When silicon-germanium bond oxidation by an aqueous etchant of H2O2 plus NH3 in the Si(GeH3)(OH)2-GeH3 cluster used to model SiGe (3 additional explicit water molecules, 1 M preassociated etchant, stepwise oxidation) is calculated with ωB97M-V/SMD//B3LYP-D4 (remark: this method missed its lab check; the change with temperature is unreliable; ωB97M-V's barriers for Ge and SiGe are far above those from measured etch rates), the Gibbs energy of activation at 80 °C taken as the largest increase from the reactants or any preceding minimum is 54.3 kJ/mol and the common logarithm of the transition-state theory (TST) rate per bond per second with 1 molar pre-associated etchant at 80 °C is 4.8.
We ran ωB97M-V/SMD//B3LYP-D4 on the aqueous cleavage of the Si-N bond of SiH3-NHSiH3 (a cluster model of hydrogen-rich nitride or polysilazane) by F⁻ (3 added explicit waters, c(etchant) = 1 mol/L, along the associative path) (remark: this method missed its lab check; the change with temperature is unreliable; rough, as its top isn't a saddle; ωB97M-V's Si-N barriers are far below those from measured etch rates) and found that its Gibbs energy of activation at 80 °C taken as the largest increase from the reactants or any preceding minimum is 83.7 kJ/mol and its log10 of the Eyring rate constant per bond (s⁻¹) at 80 °C and 1 M etchant is 0.5.